r²SCAN+rVV10 predicts that the short-circuited Cr(110)/Pca2_1-HfO2(001)/Cr(110) heterostructure (8 cation layers thick, bcc Cr strained to match the film, single domain with abrupt interfaces, polarization relative to cubic fluorite) (remark: not checked against measurements; the electrode is strained by up to 5.4%) has an out-of-plane polarization at the film center normalized to the bulk value of 102 %.

r²SCAN + T-matrix and Boltzmann transport gives Zr on Al's site in AlSb (F-43m) (charge +1, no free-carrier scattering, 1e20 defects/cm³) (remark: this method missed its lab check on dopants that give free carriers) a phonon thermal conductivity at room temperature with the defect's mass mismatch but unchanged force constants of 41.2 W m-1 K-1.

DFT-r2SCAN gives N on O's site next to Ti on Hf's site in HfZrO4 (Pc) (polar orthorhombic phase, Hf and Zr in alternate (001) planes, charge +1, at a 3-fold site of O, C1 symmetry, local vibrational mode: the only one, mainly a stretch of O-N) (remark: may lie within the host's longitudinal optical band) a KE(defect N)/KE(mode) of 0.52 and a fraction of the mode's kinetic energy on one O atom 1.50 Å from the defect N atom of 0.35.

rev-vdW-DF2 predicts that adsorbed H atom on H-precovered Rh(211), precoverage 10.1 × 10¹⁴ cm⁻² (slab area 1.78 × 10⁻¹⁴ cm² per cell) has a minimum adsorbate–surface H–Rh distance of 1.76 Å.

DFT-HSE06 predicts that the manganese-lithium pair (Mn_Ga–Li_i) in gallium(III) nitride (lowest-energy structure taken separately for each charge) (remark: not checked against measurements) has a charge-state transition level (+/0) referenced to the VBM of 1.14 eV, a shift per unit pressure of the (+1/0) defect level measured from the valence band edge, E_T − E_V of 13 meV/GPa and a shift per unit pressure of the (+1/0) trap depth measured from the conduction band edge, E_C − E_T of 25 meV/GPa.

HSE06-D3//r²SCAN+rVV10 gives F2 adsorbed on amorphous HfO2 with 6.7 F per nm² (coverage 0.84 per nm², reacted: split into 2 × F (on Hf), 1 F-F bond opened) (remark: not checked against measurements; one small patch, and a learned potential made the glass; the surface is metastable, as it has a lower form; other products may be lower) a ΔE_ads, reactive, from the gas phase (exothermic < 0) of -3.73 eV.

rev-vdW-DF2 on r²SCAN+rVV10 geometries predicts that the reaction Si-O + HBr → Si-Br + H-O of one molecule with one Si-O bond in amorphous La2Si2O7 (at the bond with the lowest transition state found) (remark: barely checked against measurements; a learned potential made the glass; probably about 0.2 eV too low, to judge by coupled cluster on molecules; the search is unsure in glasses with a metal; the molecule may have easier ways to react; counts from a state in which the molecule or bond has already parted; the molecule is no longer intact at the start) has a transition-state energy above the molecule's lowest state beside the bond of 0.35 eV.

rev-vdW-DF2 gives CH3O adsorbed on Ru(0001) precovered with 5.9 C2H5 per nm² (1.02 nm² cell) a minimum adsorbate–surface O–Ru distance of 2.14 Å, an intramolecular C–H bond length of the adsorbed species of 1.10 Å and an intramolecular C–O bond length of the adsorbed species of 1.42 Å.

rev-vdW-DF2 gives the reaction CH3CCH* → CH2CCH* + H* on Hf/N-terminated HfN(100) (remark: this method missed its lab check) an energy barrier for the surface reaction from the adsorbed initial state of 1.13 eV and an energy of the activated complex relative to the reactant in the gas phase of -0.52 eV.

transition-state theory on r²SCAN+rVV10 gives the reaction Sn-O + H2 → Sn-H + H-O of one molecule with one Sn-O bond in amorphous-phase SnO2 (attack at Sn 5-fold coordinated by O, leaving O 2-fold coordinated by Sn with a 128° bond angle, one 1.93 Å bond chosen for low TS and product energies) (remark: not checked against measurements; a learned potential made the glass; the search is unsure in glasses with a metal; reducing the cations instead may be far more favourable; the attacked bond doesn't fully break; no tunnelling or back reaction) a log10 of the reaction rate constant k in s⁻¹ at 400 °C, starting from the molecular precursor state beside the bond of 11.8, a log10 of the rate in s⁻¹, normalized per bond, at the equilibrium gas loading for 1 bar and 400 °C of 2.3, a log10 of the reaction rate constant k in s⁻¹ at 900 °C, starting from the molecular precursor state beside the bond of 12.2 and a log10 of the rate in s⁻¹, normalized per bond, at the equilibrium gas loading for 1 bar and 900 °C of 4.2.

DFT-r2SCAN predicts that an O atom (bonded to 1 Ga and 2 Zn; 3.01 Å from the defect) at interstitial H (charge -1; as a hydroxyl; nearest metals Zn at 2.5 Å, Zn at 2.5 Å, Zn at 3.3 Å, Zn at 3.4 Å and Zn at 3.6 Å) in a-GaZnO (Ga:Zn = 1:5) (remark: such values missed their lab check; a learned potential made the glass; it may ionize in a larger cell; metals trap two of the electrons, and in HSE06 such forms are almost never as stable as charge +1) has an oxygen-17 quadrupolar coupling C_Q of 4.98 MHz and an electric field gradient asymmetry parameter of 0.56.

rev-vdW-DF2 predicts that the band of the Si-O stretch of O bonded to Hf and Si (mixed with the Hf-O stretch of O bonded to Hf and Si; one mode per cell) at the reacting site before the step O-HfI3* + H2S → O-HfI2(SH)* + HI (earlier: HfI4 binds at O-H and loses I as HI) on α-cristobalite SiO2(101) with 4.9 single silanols per nm² (1.6 nm² cell) has an avg. bond length (stretching bonds) of 1.633 Å.

DFT-r2SCAN predicts that an O atom (bonded to 1 In and 2 Ga; to 2 In and 2 Ga without the defect; 3.08 Å from the defect) at an O vacancy holding one H (charge -1; as H on metal; the missing O was bonded to 1 In and 2 Zn; nearest metals Zn at 1.7 Å, Zn at 1.9 Å, In at 2.3 Å, Ga at 3.3 Å and Ga at 3.7 Å) in amorphous In-Ga-Zn oxide (In:Ga:Zn = 1:2:1) (remark: not checked against measurements; a learned potential made the glass; metals trap two of the electrons, and in HSE06 such forms are almost never as stable as charge +1; without the cell's charged background, about 0.2 eV higher per unit of positive charge; with the core hole its sign may differ) has an initial-state O 1s core-level binding energy shift relative to the O average in the defect-free film of 0.03 eV and an initial-state oxygen 1s core-electron binding energy minus that of the same atom without the defect of -0.09 eV.

r²SCAN ΔSCF on r²SCAN+rVV10 geometries predicts that a surface Mg atom (bonded to 5 O; 2.2 Å below the adsorbate-free surface's top heavy atom) beside intact adsorbed TaCl5 on bare MgO(100) surface (θ = 0.71 nm⁻²) (remark: its lab check passed, but had no case like this; its calibration, in a metal, may not carry over; a bond of the surface opens) has a Mg 2p3/2 core-level binding energy (CLBE, from the surface's pre-adsorption vacuum level, aligned to one measured peak) of 53.57 eV.

PBEsol on HSE06 geometries predicts that Zn on In's site next to Zn on In's site in bixbyite In2O3 (Ia-3) (charge -1, spin 1/2, on the In site with 6 O at a mean 2.18 Å and the In site with 6 O at a mean 2.19 Å, about C1 symmetry, nucleus: In with 6 O at 2.14 to 2.25 Å, 2.25 Å from the atom with the most spin) (remark: this charge is never the stable one; the isotropic part lacks core polarization) has an isotropic hyperfine coupling constant a_iso for ¹¹⁵In of -107 MHz and a ¹¹⁵In dipolar hyperfine coupling T (A∥ = A_iso + 2T) of -1.68 MHz.

DFT-r2SCAN gives Ta at the Ir(111)/α-Al2O3(0001) coincidence interface with Al-terminated α-Al2O3 (site of lowest segregation energy, one solute atom per 0.77 nm², near-coincidence match of 3:1 surface cells, in-plane rotation 30°, misfit accommodated by straining Al2O3 -1.1% and -1.1%) (remark: an idealized interface, with no sites tried inside the Al2O3) a solute-to-nearest-Ir distance for the Ta solute of 2.70 Å, a Bader charge of solute Ta of 1.81 e and a Voronoi atomic volume of segregated Ta of 14.2 Å³.

LAK on r²SCAN geometries predicts that a Ga atom (bonded to 4 O; 2.12 Å from the defect) at an O vacancy (charge +2; the missing O was bonded to 2 Ga and 1 Zn; nearest metals Ga at 1.9 Å, Ga at 2.1 Å, Zn at 2.5 Å, Ga at 3.4 Å and Ga at 3.5 Å) in a-GaZnO (Ga:Zn = 2:1) (remark: such values missed their lab check; a learned potential made the glass) has a ⁷¹Ga quadrupolar coupling constant C_Q of -24.3 MHz.

PBEsol on r²SCAN geometries predicts that Be dissolved in hexagonal zirconium (#194) (remark: the same calculation in r2SCAN missed its lab check on differences between solutes) has an activation energy for vacancy-mediated diffusion at equilibrium, referenced to the most stable site of 3.17 eV.

HSE06 ΔSCF on r²SCAN+rVV10 geometries gives a surface O atom (bonded to 2 Ga, and to B of the adsorbate; 0.9 Å above the adsorbate-free surface's top heavy atom) beside reacted B2H6 (split into B2H5 (on O) and H (on Ga)) on bare β-Ga2O3(010) (coverage 0.73 per nm²) (remark: its lab check passed, but had no case like this; the surface is metastable, as it has a lower form; other products may be lower) an O 1s core-level binding energy (CLBE, from the surface's pre-adsorption vacuum level, aligned to one measured peak) of 537.87 eV and an O 1s core-level shift with respect to the substrate line of 1.58 eV.

RPBE ΔSCF on r²SCAN+rVV10 geometries gives an N atom (in C8H24N4Ta; bonded to 2 C and Ta, and to Ir of the surface; one of 2 alike) of the adsorbed product of the step Ta(NMe2)5 → Ta(NMe2)4* + NMe2* on clean Ir(111) (θ = 0.98 nm⁻²) (remark: its lab check passed, but had no case like this; the product may have lower forms) a N 1s BE (vs. E_F, one-point calibration to experiment) of 398.29 eV.

r²SCAN+rVV10 gives polar orthorhombic (Pca21) HfO2 with Ti on 6.25% of the cation sites (coherent with the (111) plane of the polar phase at -2% biaxial strain, in its own most stable orientation, one SQS supercell (Hf30Ti2O64)) (remark: not checked against measurements) a shortest axis of the pseudocubic unit cell of 4.970 Å, a pseudocubic lattice parameter b_pc, with a_pc ≤ b_pc ≤ c_pc of 4.986 Å and a long-axis lattice parameter of the pseudocubic cell of 5.175 Å.

TASK gives a Si dangling bond (backed by two N and one O) with the Si replaced by Sb, near the Si4O5N2/Si(001) interface (within non-crystalline Si4O5N2, 4.1 Å from interface no. 1) (remark: one site in one model; shallow levels aren't counted) an equilibrium charge state for any Fermi level position in the Si gap of 0.00 e.

r²SCAN+rVV10 gives the reaction Zr* + 4 F* + 4 Htfac(g) → Zr(tfac)4(g) + 4 HF(g) (tfac = trifluoroacetylacetonate) at the added Zr atom (originally bonded to 6 F) on β-ZrF4(100) with one extra ZrF4 unit (periodic surface cell, 1.54 nm² in area) (remark: this method missed its lab check on which materials etch) a ΔE_rxn per atom removed (overall reaction) of 1.76 eV.

rev-vdW-DF2 gives the elementary step CH3CHC* → CH2CHC* + H* on D0₂₃-type ZrAl3(110) with Al termination a stretched C-H bond length in the TS geometry (bond breaking) of 1.67 Å, an abs(ν_imag) at the TS, rigid slab of 1140 1/cm, a net charge on the adsorbate at the saddle point (Bader partitioning) of -2.42 e and a ZPE correction to the forward barrier of -0.17 eV.

rev-vdW-DF2//r²SCAN+rVV10 gives the reaction H(surface) + 1/2 Br2(g) → Br(surface) + 1/2 H2(g) on Ge(111), with one H on each top Ge atom, after replacing 0.8 H per nm² by Br (1.25 nm² cell) (remark: r2SCAN+rVV10 missed its lab check on metals) an average ΔE of reaction over the coverage range from zero to the present coverage of -1.40 eV.

DFT-r2SCAN gives MgZnO2 (Pmc21) with Mo on 3.12% of the Mg sites (6.6×10²⁰ cm⁻³) (ordered alloy, periodic array of neutral dopants, at the undoped r2SCAN lattice, site symmetry 1, no spin-orbit coupling) (remark: the same calculation in HSE06 missed its lab check; another form is close in energy, and other methods may prefer it) a height of the Fermi level above the valence band top of 3.375 eV, an increase in the optical gap ΔE_g,opt of 0.722 eV, an electron optical effective mass of 0.460 m_0 and a plasma energy E_p without background dielectric screening of 1.41 eV.

DFT-HSE06 gives the tantalum interstitial (Ta_i) in gallium(III) arsenide (charge +2, spin 3/2, about Td symmetry, nucleus: As with 4 Ga at 2.45 to 2.46 Å, 6.34 Å from the atom with the most spin, mean of 24 alike) (remark: the isotropic part lacks core polarization; in a test radical the isotropic part was over 25% off the all-electron value) a ⁷⁵As isotropic hyperfine coupling constant a_iso of 1.89 MHz and a ⁷⁵As anisotropic hyperfine constant b (A∥ = a + 2b) of 0.35 MHz.

harmonic transition-state theory on optB88-vdW//rev-vdW-DF2 gives the conversion of NH3* and I* to NH2* and HI* on the Si-terminated (210) facet of HfSi (unit cell with b < c < a) (remark: the same calculation in rev-vdW-DF2 missed its lab check on barriers) a log10 of the site-normalized backward rate constant in s⁻¹ at unit coverages, 300 °C of 12.5.

DFT-r2SCAN gives an O atom (bonded to 2 In and 1 Zn; 1.63 Å from the defect) at interstitial H (charge -1; as a hydroxyl; nearest metals Ga at 2.3 Å, In at 2.7 Å, Zn at 2.7 Å, In at 2.9 Å and In at 3.0 Å) in amorphous mixed oxide of indium, gallium and zinc in the atomic proportions 2:1:3 (remark: not checked against measurements; a learned potential made the glass; the structure isn't a minimum in HSE06; it may ionize in a larger cell; metals trap two of the electrons, and in HSE06 such forms are almost never as stable as charge +1; without the cell's charged background, about 0.2 eV higher per unit of positive charge; with the core hole its sign may differ) an initial-state O 1s core-level binding energy shift relative to the O average in the defect-free film of -0.17 eV and an initial-state oxygen 1s core-electron binding energy minus that of the same atom without the defect of 0.15 eV.

rev-vdW-DF2 predicts that N(ads) on the (Si,Ti)-terminated (0001) face of Ti5Si3 (least strongly bound atom of the N adlayer (4.2 nm⁻², 2 per cell), lowest-energy site, other adatoms remaining on the surface) (remark: metastable, as a structure with one of the layer's atoms under the surface lies lower) has a lowest of the three vibrational frequencies of N (host atoms fixed) of 255 1/cm, an intermediate frequency among the three frozen-host vibrational modes of the nitrogen atom of 330 1/cm and a highest of three vibrational eigenfrequencies with only the N atom free to move of 774 1/cm.

HISS + transition-state theory with a kT/h prefactor predicts that a Si dangling bond back-bonded to three O atoms near the SiO2/Si(001) interface (3.1 Å into the amorphous SiO2 from interface 1, total charge 0, reaction: Si• + HF → Si-F + H) (remark: one path at one site in one model; the products have a lower arrangement; not checked against measurements) has a log10 k_r (s⁻¹, ZPE-corrected, T = 125 °C) of -12.6 and a log10 k_r (s⁻¹, ZPE-corrected, T = 400 °C) of -2.0.

HSE06 ΔSCF on r²SCAN geometries predicts that the magnesium-vacancy pair (MgB–VN) in h-boron nitride (#194) (at the measured lattice, charge 0, atom: N with 2 B at 1.37 to 1.40 Å and 1 Mg at 1.90 Å, 1.9 Å from the defect) (remark: such values missed their lab check) has a ΔE_B(N 1s) relative to the perfect crystal of -2.42 eV.